Simulation summary

With DFT (PBE), we obtain for GeSiO4 (space group Pmmm) an energy of formation of -2.07 eV per atom.
With DFT (PBE), we obtain for Al2BN3 (space group #8) an energy of formation of -1.08 eV per atom.
Calculations on HfTe2 (hafnium ditelluride) (space group #164) with DFT (r2SCAN) (remark: doubtful: it includes the strain energy of another functional's geometry) yield an energy of formation of -0.96 eV per atom.
With DFT (PBEsol), we obtain for ordered CsMgBr1.5I1.5 (space group #6) an energy of formation of -1.63 eV per atom.